Calculated properties

Within OFR2, an As substitutional on Te in Be3ZnTe4 [P-43m, cubic] (site fraction 1/32) (remark: doubtful: it includes the strain energy of another functional's geometry) is found to have a substitutional energy of 1.2 eV. An In substitutional on Ga (site 5 of 5) in Ga5Al2Sb7 [Cm, monoclinic] (site fraction 1/15) was studied in MACE-MPA-0+D3(BJ) (machine-learned potential), where its substitutional energy equals 0.2 eV. Within r2SCAN+D3(BJ), an Al substitutional on In in chalcopyrite silver indium sulfide (site fraction 1/8) is found to have a substitutional energy of -1.3 eV. A Bi substitutional on Sn in AgCuHgSnS4 [I-4, tetragonal] (site fraction 1/4) was studied in r2SCAN+D3(BJ)+SOC (remark: doubtful: it includes the strain energy of another functional's geometry), where its substitutional energy equals 1.6 eV. Within r2SCAN+D3(BJ), Bi substituting for Ti in Ti2GeO6 [P42/mnm] (1 in 8) (remark: doubtful: it includes the strain energy of another functional's geometry) is found to have a substitutional energy of 8.0 eV. Be substituting for Ni in Ni2B [I4/mcm] (1 in 16) was studied in DFT-r2SCAN, where its substitutional energy equals -0.2 eV. Within DFT-PBEsol, a Mg substitutional on Ti in TiNbGe [P4/nmm, tetragonal] (site fraction 1/8) is found to have a substitutional energy of 1.8 eV. A Ga substitutional on In in Ag2InSe2S [Cc, monoclinic] (site fraction 1/6) was studied in N12 (remark: doubtful: it includes the strain energy of another functional's geometry), where its substitutional energy equals -0.3 eV. A Cr substitutional on Al (6-fold site) in sillimanite (Al2SiO5) (site fraction 1/8) was studied in DFT-PBEsol, where its substitutional energy equals 3.1 eV. Within DFT-HSE06, a Pt substitutional on Au in Au2Cu3 [P4/m, tetragonal] (site fraction 1/12) is found to have a substitutional energy of -0.5 eV. An As substitutional on Te (site 4 of 4) in HfSnS2Te2 [P3m1, trigonal] (site fraction 1/12) was studied in DFT (LDA) (remark: doubtful: it includes the strain energy of another functional's geometry), where its substitutional energy equals 0.7 eV. Within PET-MAD-S 1.6 (machine-learned potential), Ag substituting for Au in Au3Cu [Pm-3m] (1 in 24) is found to have a substitutional energy of 0.0 eV.